crystal, space group, system, method, net magnetization [Bohr magnetons per atom], observed
rutile-type cobalt difluoride, -, -4.5% biaxial strain in the (001) plane, HSEsol, 0.00, -
tetragonal RuCo₂Pt₃Ni₂, P4mm, -, WC, 0.49, -
cubic iron, Im3̄m, spins ferromagnetic, DFT-PBEsol, 2.09, "Fe (bcc, Im-3m): saturation moment per atom = 2.2 μB (0 K)"
trigonal WVSeTe₃, P3m1, -, rev-vdW-DF2, 0.14, -